Calculations on MgSn₅O₆ (P4mm) ((001) biaxial strain, ε∥ = +2.4%, ε⊥ = 0) with HSE06@PBE yield a theoretical band-gap energy of 1.5 eV.
With GGA-PBE, we obtain for MgCuSe₂ (P3m1) a volume of 24 Å³/atom.